crystal  system  functional  remark  VBM depth below vacuum [eV]
SnCdO$_2$  nanosheet  revPBE+D3(BJ)  doubtful  3.44
NaSbBr$_4$  nanosheet  AM05  -  6.63
InGaSeTe  sheet  HSE06  doubtful  5.88
NiClI  nanosheet  PBEsol  doubtful  6.02
tungsten(IV) telluride  nanosheet, +1.5% equibiaxial in-plane strain  PBE+SOC  -  4.46
MoSeTe  nanosheet, +2% equibiaxial in-plane strain  HSE06@PBE  doubtful  5.61
ZrSn$_3$S$_8$  nanosheet, -0.75% in-plane uniaxial strain perpendicular to the shortest lattice vector  r2SCAN  -  6.98
Zn$_2$NBr  nanosheet, +1% equibiaxial in-plane strain  PBE  doubtful  4.36